Simulation summary

Formula & Space group & Method & Debye temperature from elastic wave velocities [K] \\
\hline
ordered Ba$_{0.5}$Sr$_{0.5}$HfO$_{3}$ & Fm$\bar{3}$m & SevenNet-l3i5 (machine-learned potential) & 481.3 \\
MgZnSnO$_{4}$ & Pmc2$_{1}$ & MACE-MPA-0 (machine-learned potential) & 432.3 \\